At the DFT (PBEsol) level, the (110) surface of ZrTi2C3 in I4/mmm (4.4 Å film) shows a DOS within ~0.2 eV of E$_{F}$ of 0.230 states/eV per atom.
At the mBEEF level, a (110)-oriented surface of AuY$_{2}$Mg in P4/mmm, tetragonal (7.8 Å film) shows a DOS within ~0.2 eV of E$_{F}$ of 0.923 states/eV per atom.
According to rVV10, Hf$_{3}$Se$_{2}$ in I4/mmm, tetragonal has a DOS within ~0.2 eV of E$_{F}$ of 0.335 states/eV per atom, a G$_{Hill}$ of 44.42 GPa, an aggregate Young's modulus Y (VRH) of 108.2 GPa, a C$_{11}$ of 177.6 GPa, a C$_{12}$ of 90.33 GPa and a C$_{13}$ of 27.48 GPa.
At the DFT (PBEsol) level, a (110)-oriented surface of CuMn$_{4}$Ti$_{5}$ in P4/mmm, tetragonal (8.4 Å film) shows a DOS within ~0.2 eV of E$_{F}$ of 1.119 states/eV per atom, a spin polarization P close to the Fermi level of -20.56 % and a largest atomic spin magnetic moment of 2.062 μ_B.
According to vdW-DF2, Zn$_{2}$Ni$_{4}$La in I4/mmm, tetragonal has a DOS within ~0.2 eV of E$_{F}$ of 0.646 states/eV per atom.
According to DFT (r2SCAN), HoNiGe2 in Cmcm has a DOS within ~0.2 eV of E$_{F}$ of 0.845 states/eV per atom, a spin polarization P close to the Fermi level of -56.68 % and a largest atomic spin magnetic moment of 3.804 μ_B.
At the DFT (r2SCAN) level, Nb$_{2}$HfSb in Cmcm, orthorhombic shows a DOS within ~0.2 eV of E$_{F}$ of 0.616 states/eV per atom.
According to hybrid DFT (HSE06), a (11-20)-oriented surface of ZnAuMgBa in R3m, rhombohedral (9.4 Å film) has a DOS within ~0.2 eV of E$_{F}$ of 0.571 states/eV per atom.
At the DFT (PBEsol) level, a (110)-oriented surface of InPd$_{2}$Mn in Fm-3m, cubic (4.5 Å film) (remark: doubtful) shows a DOS within ~0.2 eV of E$_{F}$ of 0.546 states/eV per atom.
According to DFT (r2SCAN), a (100)-oriented surface of Au$_{3}$Mn in I4/mmm, tetragonal (6.0 Å film) has a DOS within ~0.2 eV of E$_{F}$ of 0.445 states/eV per atom and a largest atomic spin magnetic moment of 4.556 μ_B.
According to HISS, a (100)-oriented surface of Cu$_{2}$Ni$_{7}$La$_{3}$ in C2/m, monoclinic (12.3 Å film) has a DOS within ~0.2 eV of E$_{F}$ of 0.400 states/eV per atom.
According to MS0, a (110)-oriented surface of Ag$_{2}$Ca$_{3}$Ba$_{2}$ in C2/m, monoclinic (4.2 Å film) has a DOS within ~0.2 eV of E$_{F}$ of 0.959 states/eV per atom.
According to WC, a (10-10)-oriented surface of NiPtCo$_{2}$Fe$_{2}$ in P-3m1, trigonal (3.5 Å film) has a DOS within ~0.2 eV of E$_{F}$ of 0.857 states/eV per atom, a spin polarization P close to the Fermi level of -54.53 % and a largest atomic spin magnetic moment of 2.890 μ_B.
According to DFT (r2SCAN), a (001)-oriented surface of NiPd$_{4}$Fe$_{4}$ in I4/mmm, tetragonal (7.2 Å film) has a DOS within ~0.2 eV of E$_{F}$ of 0.818 states/eV per atom and a largest atomic spin magnetic moment of 3.227 μ_B.
According to DFT (LDA), a (100)-oriented surface of Ag$_{2}$FeLa$_{5}$ in Pbam, orthorhombic (9.1 Å film) has a DOS within ~0.2 eV of E$_{F}$ of 1.089 states/eV per atom.
According to DFT (PBEsol), the (100) surface of WRhNi6 in I4/mmm (5.5 Å film) has a DOS within ~0.2 eV of E$_{F}$ of 1.447 states/eV per atom, a spin polarization P close to the Fermi level of -29.75 % and a largest atomic spin magnetic moment of 0.398 μ_B.
At the hybrid DFT (HSE06) level, the (010) surface of CoAl2Si2 in C2/m (5.5 Å film) shows a DOS within ~0.2 eV of E$_{F}$ of 0.274 states/eV per atom.
At the hybrid DFT (HSE06) level, a (10-11)-oriented surface of Ga$_{8}$Pt$_{6}$Si in R-3, rhombohedral (11.7 Å film) shows a DOS within ~0.2 eV of E$_{F}$ of 0.229 states/eV per atom.
At the DFT (r2SCAN) level, a (100)-oriented surface of Ga$_{2}$NiRuLa in P4/nmm, tetragonal (8.7 Å film) (remark: doubtful) shows a DOS within ~0.2 eV of E$_{F}$ of 0.526 states/eV per atom.
According to DFT (r2SCAN), a (110)-oriented surface of IrV$_{2}$Ti in Ama2, orthorhombic (3.9 Å film) has a DOS within ~0.2 eV of E$_{F}$ of 1.172 states/eV per atom.
At the r²SCAN+SOC level, a (100)-oriented surface of InZn$_{2}$Au$_{2}$ in P4/mbm, tetragonal (3.9 Å film) shows a DOS within ~0.2 eV of E$_{F}$ of 0.353 states/eV per atom.
According to AM05, a (101) film of MnFe2Al3 (about 8 Å thick ({310} on the underlying cubic axes)) has a DOS within ~0.2 eV of E$_{F}$ of 1.110 states/eV per atom, a spin polarization P close to the Fermi level of -49.11 % and a largest atomic spin magnetic moment of 2.640 μ_B.
At the vdW-DF level, Pd$_{2}$B in Pnnm, orthorhombic shows a DOS within ~0.2 eV of E$_{F}$ of 0.279 states/eV per atom.
At the DFT (r2SCAN) level, a (100)-oriented surface of NiPt$_{2}$Co in I4/mmm, tetragonal (9.4 Å film) shows a DOS within ~0.2 eV of E$_{F}$ of 0.827 states/eV per atom, a spin polarization P close to the Fermi level of -56.05 % and a largest atomic spin magnetic moment of 2.283 μ_B.
According to hybrid DFT (HSE06), the (10-10) surface of Sc3MnAl3Si2 in P-62m (11.4 Å film) (remark: not the ground state) has a DOS within ~0.2 eV of E$_{F}$ of 0.331 states/eV per atom, a spin polarization P close to the Fermi level of -41.00 % and a largest atomic spin magnetic moment of 3.531 μ_B.
At the DFT (r2SCAN) level, a (001)-oriented surface of Sn$_{2}$Co$_{4}$YGe$_{4}$ in I-42m, tetragonal (12.5 Å film) (remark: doubtful: the average over energy may be far from the value at the Fermi level itself, and can even change the other way) shows a DOS within ~0.2 eV of E$_{F}$ of 0.603 states/eV per atom.
At the DFT (PBEsol) level, a slab cut parallel to the (111) plane of Cu$_{2}$P (about 12 Å thick, with Au for the outermost Cu) shows a DOS within ~0.2 eV of E$_{F}$ of 0.445 states/eV per atom.
At the vdW-DF-cx level, a (10-10)-oriented surface of Cu$_{3}$SrSi$_{2}$ in P6$_{3}$/mmc, hexagonal (7.0 Å film) shows a DOS within ~0.2 eV of E$_{F}$ of 0.443 states/eV per atom.
According to DFT (r2SCAN), a (11-20)-oriented surface of ordered Hf$_{0.5}$Zr$_{0.5}$NbN$_{2}$ in P3m1, trigonal (7.6 Å film) has a DOS within ~0.2 eV of E$_{F}$ of 0.516 states/eV per atom.
At the DFT (PBEsol) level, a (100)-oriented surface of Zn$_{2}$Ag$_{2}$Sr in P4/nmm, tetragonal (6.7 Å film) shows a DOS within ~0.2 eV of E$_{F}$ of 0.419 states/eV per atom.
According to DFT (PBEsol), a slab cut parallel to the (110) plane of SnPd$_{2}$Hf (about 9 Å thick, with Zr for the outermost Hf) has a DOS within ~0.2 eV of E$_{F}$ of 0.654 states/eV per atom.
According to HSE12, a slab cut parallel to the (100) plane of Al$_{6}$Ni$_{3}$PtCo$_{2}$ (about 12 Å thick ({102} on the underlying tetragonal axes), with Cu for the outermost Co) has a DOS within ~0.2 eV of E$_{F}$ of 0.226 states/eV per atom, a spin polarization P close to the Fermi level of 14.27 % and a largest atomic spin magnetic moment of 1.496 μ_B.